{"formula": "α-cristobalite SiO2(101) with OSi(CH3)3 and OH surface densities of 2.4 and 2.4 nm⁻², respectively", "case": "band of the umbrella of CH3 bonded to Si (5 modes per cell) at the reacting site after the step O-H* + SiMe3(NMe2) → O-SiMe3* + HNMe2, 1.6 nm² cell", "xc": "GGA-PBEsol", "remark": "not checked against measurements; one of several forms of this termination; the product may have lower forms", "infrared intensity (per cell, field normal to the surface) [km/mol]": 23}
{"formula": "otherwise hydrogen-terminated Si(110) surface", "case": "band of the Ge-H stretch of GeH bonded to Si (one mode per cell) at the reacting site after the step GeH3* → GeH* + H2(g) (at two bonded surface atoms (Si-GeH3 and Si-H)), 1.3 nm² cell", "xc": "r2SCAN+rVV10", "remark": "not checked against measurements; the product may have lower forms", "infrared intensity (per cell, field normal to the surface) [km/mol]": 3.4}